DFT results

copper zinc gallium selenide CuZnGaSe<sub>3</sub> (Cm); r2SCAN+D4; computed band-gap energy: 0.4 eV